First-principles data

cesium tetraperoxotantalate (I-42m, #121) | DFT (r2SCAN) | bulk modulus 31 GPa
BeTe (F-43m) | TASK | calculated excess of the least direct gap over the band gap in TASK 1.62 eV